DFT results

## ordered Si0.75Ge0.25Cl2 [Pm, #6]
r2SCAN+D3(BJ) results
V/N: 28.0 A^3/atom

## ordered Mg1.75Zn0.25Si [P-43m, #215]
HSE06 results
ΔEf: -0.14 eV per atom

## ordered K0.25Na0.25Li0.5BeP [C2/m, #12]
PBEsol results
calculated E_gap: 1.18 eV

## Ba2AuBi [Fm-3m]
PBEsol results
V/N: 34.7 A^3/atom

## Mo2CrMn3 intermetallic [R-3m, #166], biaxially strained by -0.5% in the (0001) plane
HSE06 results
remark: without LO-TO splitting
top zone-centre optical mode: 300 cm⁻¹

## Sb3ScSe2S2Te2 [Cm, #8]
r2SCAN+D3(BJ) results
mean bond length between the Sc site and its 4 nearest neighbours: 2.660 Å

## ordered RbSe0.75S0.25 [P3m1, #156]
MACE-MPA-0 (machine-learned potential) results
single-crystal elastic constant C44: 8.28 GPa
Poisson's ratio (Voigt–Reuss–Hill average): 0.275
polycrystalline longitudinal sound velocity: 2.805 km s⁻¹
isotropic aggregate VS: 1.563 km s⁻¹
Debye temperature from elastic constants: 152.8 K

## K2SrPb2Se4 (potassium strontium lead selenide) [C2/m, #12]
PBEsol results
remark: doubtful
ε∞ (isotropic average): 6.686
polarization-averaged long-wavelength refractive index: 2.586

## MgSc3Co2 intermetallic [P4/mmm, #123]
PBEsol results
net spin moment: 0.15 μB/atom

## RaMg2S2O [Immm]
HISS results
calculated E_gap: 3.65 eV

## Rb2Li2SnO4 (rubidium lithium tin oxide) [C2/m, #12]
PBEsol results
lowest ω_opt(Γ) (< 0 if imaginary): 58.91 cm⁻¹
ε∞ (isotropic average): 3.627
polarization-averaged long-wavelength refractive index: 1.904

## Ni3Zn intermetallic [Pm-3m, #221], cell parameters taken from Ni3Al
PBEsol results
DOS within ~0.2 eV of EF: 1.045 states/eV per atom
Fermi-surface average of vF: 2.454 10⁵ m/s
spin polarization near the Fermi level: -40.05 %
largest on-site spin moment: 0.435 μ_B